Computed values

[DFT (LDA)] tetragonal NpS2 [P4/nmm], P_S (8-fold site), 1/16 substitution (remark: doubtful: it includes the strain energy of another functional's geometry): energy of substitution = 0.0 eV
[vdW-DF-cx] orthorhombic InLa3O6 [Cmc2_1], Fe_In, 1/4 substitution (remark: doubtful: it includes the strain energy of another functional's geometry): energy of substitution = 0.3 eV
[PET-OMAD-S+D3(BJ) (machine-learned potential)] rhombohedral Zn3Cd2SSe4 [R3m], In_Cd (next to 3 S and 1 Se), 1/8 substitution: energy of substitution = 0.4 eV
[DFT-r2SCAN] cubic Sr3BaO4 [Pm-3m], S_O (next to 6 Sr), 1/16 substitution (remark: doubtful): energy of substitution = 1.7 eV
[r²SCAN+D3(BJ)] zinc blende ZnSe, B at the Zn position, site fraction 1/16: energy of substitution = 4.1 eV
[r²SCAN+D3(BJ)-ATM] Hf3ZrS7Te [P3m1], Bi substituting for Zr, 1 in 4 (remark: doubtful: it includes the strain energy of another functional's geometry): energy of substitution = 4.5 eV
[DFT-PBEsol] α-cristobalite GeO2 [P41212], Pb substituting for Ge, 1 in 8: energy of substitution = 3.4 eV
[SG4] orthorhombic Ga3CuBa2Ge4 [C222], Zn_Ga (4-fold site), 1/9 substitution (remark: doubtful: it includes the strain energy of another functional's geometry): energy of substitution = -0.1 eV